| formula | space group | system | functional | result | experimental value |
|---|---|---|---|---|---|
| AlAgRhRu | F$\bar{4}$3m, no. 216 | - | DFT (LDA) | N(E) within ~0.2 eV of E$_{F}$ 1.131 states/eV per atom; average v$_{F}$ 2.940 10⁵ m/s | - |
| ZrGeSb | P4/nmm, no. 129 | - | DFT (r2SCAN) | N(E) within ~0.2 eV of E$_{F}$ 0.315 states/eV per atom; free-carrier plasma energy averaged over all directions 4.444 eV; basal-plane Drude plasma energy ħω_p 5.186 eV; bare c-axis plasma frequency ω$_{p}$,c 2.337 eV; bulk resistivity × MFP, directional mean 18.65 10⁻¹⁶ Ω m²; product of resistivity and electron mean free path in the ab plane 13.81 10⁻¹⁶ Ω m² | - |
| B2 RuTi | Pm$\bar{3}$m, no. 221 | +0.5% isotropic strain within the (001) plane | DFT-PBE | calculated band gap 0.00 eV | unstrained RuTi (B2, Pm-3m): band gap 0 eV (a metal, no gap) |
| wurtzite ZnO | P6$_{3}$mc, no. 186 | ε$_{biax}$ = +3.6% in the (0001) plane, all other strains zero | DFT-PBEsol | average nearest-neighbor distance ⟨d$_{NN}$⟩ 2.017 Å; shortest O nearest-neighbour distance 2.017 Å; longest O–neighbour distance in the first coordination sphere 2.021 Å | - |